formula & symmetry & functional & remark & heat of formation [eV atom⁻¹] \\
\hline
AlCsO2 & Fd-3m & PBE & - & -2.5 \\
HfO8Si2Sn & I-4m2 & LDA & doubtful: it includes the strain energy of another functional's geometry & -3.0 \\
GeHfO8Si2 & I-4m2 & SevenNet-l3i5 (machine-learned potential) & - & -2.5 \\
Mg2N4SiSn & I-4 & PBEsol & - & -0.8 \\